aqueous cleavage of the Ge-Ge bond of Ge(OH)2-Ge on an edge of a ten-atom cage cut from germanium and capped with H, as on a (100) face (a cluster model of germanium) by water, in neat water with 3 additional explicit waters, direct route without adduct formation; ωB97M-V/SMD//B3LYP-D4 (remark: this method missed its lab check; the change with temperature is unreliable; rough, as its top isn't a saddle; ωB97M-V's barriers for Ge and SiGe are far above those from measured etch rates); largest free energy barrier at 80 °C measured from the reactants or any preceding minimum: 139.2 kJ mol⁻¹; log10 of the pseudo-first-order Eyring rate constant per bond in s⁻¹ at 80 °C in pure water: -7.7; largest free energy barrier at 160 °C measured from the reactants or any preceding minimum: 153.3 kJ mol⁻¹; log10 of the pseudo-first-order Eyring rate constant per bond in s⁻¹ at 160 °C in pure water: -5.5
aqueous-phase hydrolysis of the Si-N linkage by H3O⁺ in the Si(OH)3-N(CH3)SiH3 cluster representing SiCN, 3 additional explicit H₂O, etchant at 1 mol L⁻¹, associative reaction path; ωB97M-V/SMD//B3LYP-D4 (remark: this method missed its lab check; the change with temperature is unreliable; ωB97M-V's Si-N barriers are far below those from measured etch rates); largest free energy barrier at 80 °C measured from the reactants or any preceding minimum: 42.8 kJ mol⁻¹; log10 of the reaction rate per bond in 1/s from the Eyring equation at 80 °C with 1 M etchant: 6.5; largest free energy barrier at 160 °C measured from the reactants or any preceding minimum: 58.2 kJ mol⁻¹; log10 of the reaction rate per bond in 1/s from the Eyring equation at 160 °C with 1 M etchant: 5.9